## near-interfacial V_Si center in a SiO$_{2}$-on-Si(111) stack, 8.0 Å into the Si from interface 1, at a site bonded to 4 Si
HISS results
remark: one site in one model; a nearby site is lower; a lower state of another sort isn't counted; the same calculation in HSE06 missed its lab check
effective correlation energy U (charge 0): 0.77 eV
effective correlation energy U (charge -1): 0.07 eV

## near-interface H interstitial in the o-Hf$_{0.5}$Zr$_{0.5}$O$_{2}$(100)/a-SiO$_{2}$ stack, 1.8 Å into the amorphous SiO2 from interface 1, bonded to 1 O at charge +1, bonded to 1 Si at charge -1
TASK results
remark: one site in one model; the H stays a proton, with its electrons on the stack's own atoms; the same calculation in HSE06 missed its lab check
effective correlation energy U (charge 0): -3.45 eV

## interstitial H near the interface of ZrO$_{2}$/SiO$_{2}$ on Si(001), 0.4 Å into the amorphous ZrO2 from interface 2, the first interface of SiO2 with ZrO2, bonded to 1 O at charge +1, bonded to 2 Zr at charge -1
HSE06 results
remark: one site in one model; includes a wider rearrangement of the stack; the H stays a proton, with its electrons on the stack's own atoms; its depth differs with its charge; this method missed its lab check
effective correlation energy U (charge 0): -2.08 eV

## N_i point defect near the interface of a-Al$_{2}$O$_{3}$ on a-InGaZn$_{4}$O$_{7}$, 1.7 Å into the amorphous InGaZn4O7 from interface 1, bonded to 1 Al + 2 O at charge +3, bonded to 1 O + 3 Zn at charge -1
HSE06 results
remark: one site in one model; its depth differs with its charge; this method missed its lab check
effective correlation energy U (charge 0): 0.45 eV

## oxygen vacancy near the a-Y$_{2}$O$_{3}$/a-SiO$_{2}$ interface, 1.3 Å into the amorphous SiO2 from interface 1, at a site bonded to 2 Si + 1 Y
HISS results
remark: one site in one model; includes a wider rearrangement of the stack; not converged with the cell's size; the same calculation in HSE06 missed its lab check
effective correlation energy U (charge +1): -0.87 eV

## V_O near the interface of m-ZrO$_{2}$ (001) over amorphous SiO$_{2}$, 0.8 Å into the monoclinic ZrO2 from interface 2, at a site bonded to 2 Zr
HISS results
remark: one site in one model; the same calculation in HSE06 missed its lab check
effective correlation energy U (charge +1): 0.68 eV
effective correlation energy U (charge 0): 0.74 eV
effective correlation energy U (charge -1): 0.65 eV

## interstitial O near the interface of Al2O3 on Ga-terminated GaAs(001), 0.5 Å into the GaAs from interface 2, the lower cation-terminated (001) face of GaAs against Al2O3, bonded to 1 As + 1 Ga at charge 0, bonded to 1 Al + 2 Ga at charge -2
HISS results
remark: one site in one model; its depth differs with its charge; the same calculation in HSE06 missed its lab check
effective correlation energy U (charge -1): -1.46 eV

## Ga replacing As near the interface between a HfO$_{2}$ overlayer and GaAs(110), 3.1 Å into the GaAs from interface 1, the upper (110) face of GaAs against HfO2, at a site bonded to 4 Ga
TASK results
remark: one site in one model; includes a wider rearrangement of the stack; not converged with the cell's size; the same calculation in HSE06 missed its lab check
effective correlation energy U (charge +1): 0.23 eV

## Si_C defect near the SiO$_{2}$/4H-SiC(11$\bar{2}$0) interface after nitridation of the SiO$_{2}$, 5.3 Å into the 4H-SiC from interface 2, at a site bonded to 4 Si
r2SCAN results
remark: one site in one model; the same calculation in HSE06 missed its lab check
effective correlation energy U (charge +1): 0.40 eV

## Ga on As's site near the interface of Al2O3 on cation-terminated In0.5Ga0.5As(001), 7.9 Å into the In0.5Ga0.5As from interface 2, the lower cation-terminated (001) face of In0.5Ga0.5As against Al2O3, at a site bonded to 2 Ga + 2 In
TASK results
remark: one site in one model; the same calculation in HSE06 missed its lab check
effective correlation energy U (charge 0): 0.55 eV
effective correlation energy U (charge -1): 0.43 eV

## an N vacancy near the interface of HfO2 on GaN(0001), 6.2 Å into the GaN from interface 2, the N face, (000-1), of GaN against HfO2, at a site bonded to 4 Ga
TASK results
remark: one site in one model; the same calculation in HSE06 missed its lab check
effective correlation energy U (charge +2): -0.21 eV
effective correlation energy U (charge +1): 2.72 eV
effective correlation energy U (charge 0): -0.01 eV

## Si_i near the SiO$_{2}$/Si$_{3}$N$_{4}$ interface, 6.6 Å into the amorphous Si3N4 from interface 2, bonded to 4 N at charge +4, bonded to 1 H + 2 N + 1 Si at charge -2
HISS results
remark: one site in one model; its rebonding leaves an atom further out short of a bond; the defect moves or rebonds away from this site; not converged with the cell's size; the same calculation in HSE06 missed its lab check
effective correlation energy U (charge +2): 1.78 eV
effective correlation energy U (charge +1): -0.30 eV

## near-interfacial V_Ge center in a HfO$_{2}$-on-Ge(001) stack, 3.2 Å into the Ge from interface 1, the upper (001) face of Ge against HfO2, at a site bonded to 4 Ge
HISS results
remark: one site in one model; includes a wider rearrangement of the stack; an unsure charge correction; the same calculation in HSE06 missed its lab check
effective correlation energy U (charge +3): 0.21 eV
effective correlation energy U (charge +2): 0.49 eV
effective correlation energy U (charge +1): 0.56 eV

## Si vacancy near the interface in a HfO$_{2}$/SiO$_{2}$/Si$_{0.75}$Ge$_{0.25}$(001) stack, Si$_{0.75}$Ge$_{0.25}$ strained to Si, 1.6 Å into the Si0.75Ge0.25 from interface 4, the lower (001) face of Si0.75Ge0.25 against SiO2, at a site bonded to 4 Si
HISS results
remark: one site in one model; the defect moves or rebonds away from this site; includes a wider rearrangement of the stack; not converged with the cell's size; the same calculation in HSE06 missed its lab check
effective correlation energy U (charge +1): 0.14 eV
effective correlation energy U (charge 0): 0.67 eV

## H interstitial near the amorphous HfO$_{2}$/monolayer WS$_{2}$ interface, 0.4 Å into the monolayer WS2 from interface 2, bonded to 1 O at charge +1, bonded to 1 Hf at charge -1
TASK results
remark: one site in one model; the same calculation in HSE06 missed its lab check
effective correlation energy U (charge 0): -3.21 eV

## N_O point defect close to the interface of amorphous HfO$_{2}$ on amorphous InGaZn$_{4}$O$_{7}$, 4.0 Å into the amorphous InGaZn4O7 from interface 2, at a site bonded to 1 Ga + 2 Zn
HSE06 results
remark: one site in one model; includes a wider rearrangement of the stack; not converged with the cell's size; an unsure charge correction; this method missed its lab check
effective correlation energy U (charge +4): -0.34 eV

## an O vacancy near the interface of amorphous SiO2 on β-Ga2O3(-201), 1.0 Å into the β-Ga2O3 from interface 1, at a site bonded to 3 Ga
TASK results
remark: one site in one model; the same calculation in HSE06 missed its lab check
effective correlation energy U (charge +1): -0.20 eV

## O_i point defect near the interface of a-HfO$_{2}$ on a-InGa$_{3}$Zn$_{2}$O$_{8}$, 0.2 Å into the amorphous InGa3Zn2O8 from interface 1, bonded to 1 Hf + 1 O + 1 Zn at charge 0, bonded to 1 Hf + 1 In + 1 Zn at charge -2
r2SCAN results
remark: one site in one model; includes a wider rearrangement of the stack; the defect moves or rebonds away from this site; not converged with the cell's size; its depth differs with its charge; the same calculation in HSE06 missed its lab check
effective correlation energy U (charge -1): -0.20 eV

## O_i near the SiO$_{2}$/GaN interface, both polar faces of GaN, 5.1 Å into the GaN from interface 2, the N face, (000-1), of GaN against SiO2, bonded to 4 Ga at charge +2, bonded to 3 Ga at charge -2
r2SCAN results
remark: one site in one model; the same calculation in HSE06 missed its lab check
effective correlation energy U (charge -1): -1.04 eV

## interstitial Ga near the a-SiO$_{2}$/a-InGaZnO$_{4}$ interface (model 2), 2.3 Å into the amorphous SiO2 from interface 2, bonded to 5 O at charge +3, bonded to 1 O at charge +1
r2SCAN results
remark: one site in one model; not converged with the cell's size; an unsure charge correction; its depth differs with its charge; the same calculation in HSE06 missed its lab check
effective correlation energy U (charge +2): -2.01 eV

## near-interfacial V_Si center in a Si$_{4}$O$_{5}$N$_{2}$-on-Si(001) stack, 7.7 Å into the Si from interface 1, at a site bonded to 4 Si
HISS results
remark: one site in one model; a nearby site is lower; a lower state of another sort isn't counted; a broken-symmetry spin state; the same calculation in HSE06 missed its lab check
effective correlation energy U (charge +1): 0.27 eV
effective correlation energy U (charge 0): 0.90 eV

## O vacancy in the interfacial region of orthorhombic HfO$_{2}$(100) on amorphous SiO$_{2}$, 0.4 Å into the orthorhombic HfO2 from interface 2, at a site bonded to 2 Hf
r2SCAN results
remark: one site in one model; the same calculation in HSE06 missed its lab check
effective correlation energy U (charge +1): -0.01 eV
effective correlation energy U (charge 0): 0.71 eV
effective correlation energy U (charge -1): -0.19 eV

## O_i point defect near the interface of a-ZrO$_{2}$ on a-Al$_{2}$O$_{3}$, 2.7 Å into the amorphous Al2O3 from interface 1, bonded to 1 Al + 1 O at charge +2, bonded to 2 Al + 1 Zr at charge -2
r2SCAN results
remark: one site in one model; the same calculation in HSE06 missed its lab check
effective correlation energy U (charge +1): -0.30 eV

## an Al vacancy near the interface of pseudomorphic Al0.5Ga0.5N on GaN(0001), 6.0 Å into the Al0.5Ga0.5N from interface 2, the N face, (000-1), of GaN against Al0.5Ga0.5N, at a site bonded to 4 N
r2SCAN results
remark: one site in one model; a broken-symmetry spin state; the same calculation in HSE06 missed its lab check
effective correlation energy U (charge 0): 0.90 eV

## an interstitial O2 molecule in amorphous In-Ga-Zn oxide (In:Ga:Zn = 1:1:2), at a site beside a void where it rests at charge 0 as a triplet O2 molecule, with O bonded to Zn at 2.38 Å, Zn at 2.41 Å, and O bonded to no metal
r2SCAN results
remark: a learned potential made the glass; not checked against measurements, and a related check on crystals missed; one site in one model
effective correlation energy U: -0.16 eV

## self-trapped holes (a peroxide at charge +2) in amorphous Ga-Zn oxide (Ga:Zn = 1:5), on atoms within a few Å of an O site at the top of the valence band, originally bonded to Zn at 1.90 Å, Zn at 1.98 Å, Zn at 1.98 Å, Zn at 2.01 Å
HSE06 results
remark: a learned potential made the glass; not checked against measurements, and a related check on crystals missed; a single hole may be bound too weakly; one site in one model; includes a lasting rearrangement of the glass
effective correlation energy U: -1.02 eV

## near-interface oxygen vacancy in the a-Al$_{2}$O$_{3}$/ZnO(11$\bar{2}$0) stack, 3.9 Å into the ZnO from interface 2, at a site bonded to 4 Zn
r2SCAN results
remark: one site in one model; the same calculation in HSE06 missed its lab check
effective correlation energy U (charge +1): -0.52 eV

## an interstitial O2 molecule in amorphous Ga-Zn oxide (Ga:Zn = 1:2), at a site beside a void where it rests at charge 0 as a triplet O2 molecule, with O bonded to no metal, and O bonded to Zn at 2.49 Å
HSE06 results
remark: a learned potential made the glass; not checked against measurements, and a related check on crystals missed; one site in one model
effective correlation energy U: 0.10 eV

## near-interface V_As in a pseudomorphic In$_{0.5}$Ga$_{0.5}$As/InP(001) heterostructure, 6.6 Å into the In0.5Ga0.5As from interface 1, at a site bonded to 2 Ga + 2 In
TASK results
remark: one site in one model; the same calculation in HSE06 missed its lab check
effective correlation energy U (charge +2): -0.53 eV
effective correlation energy U (charge +1): 1.46 eV

## oxygen vacancy near the a-La$_{2}$O$_{3}$/a-SiO$_{2}$ interface, 2.9 Å into the amorphous La2O3 from interface 2, at a site bonded to 4 La
r2SCAN results
remark: one site in one model; includes a wider rearrangement of the stack; the carrier is trapped on other atoms nearby; not converged with the cell's size; a lower structure may be missing; the same calculation in HSE06 missed its lab check
effective correlation energy U (charge +1): 0.54 eV

## an N vacancy near the interface of Si3N4 on Si(111), 4.5 Å into the amorphous Si3N4 from interface 1, at a site bonded to 3 Si
r2SCAN results
remark: one site in one model; the same calculation in HSE06 missed its lab check
effective correlation energy U (charge 0): -0.92 eV

## O_i point defect near the interface of a-Al$_{2}$O$_{3}$ on a-InGaZnO$_{4}$, 6.0 Å into the amorphous InGaZnO4 from interface 2, bonded to 2 O at charge +2, bonded to 1 Ga + 3 In + 1 Zn at charge -2
TASK results
remark: one site in one model; includes a wider rearrangement of the stack; the defect moves or rebonds away from this site; not converged with the cell's size; the same calculation in HSE06 missed its lab check
effective correlation energy U (charge +1): 0.24 eV
effective correlation energy U (charge -1): -0.70 eV